Simulation summary

Q: What does r2SCAN+U give for F10 K2 Ti3 [I4/mmm]?
A: The ρ is 3.40 g/cm³ and the ΔE vs. competing phases is 75 meV/atom.